Calculated properties

Task: estimate the DFT (PBEsol) result for Va_Sc⁰ (13-fold site) in tetragonal Mg₃Sc₄Rh (space group No. 123) (32-atom supercell, referenced to the pure elements).
Answer: defect formation energy 2.09 eV

Q: What does DFT (PBEsol) give for monoclinic InAl₅N₃As₃ (space group No. 8)?
A: The density of states within about 0.4 eV of the Fermi level is 0.073 states/eV per atom.